Compound, Space group, Theory, max. long-lived d moment (PM state) [μB], max. d-shell μ_inst [μB]
TiIr3O8, R-3, PBEsol+DMFT, 0.000, 1.152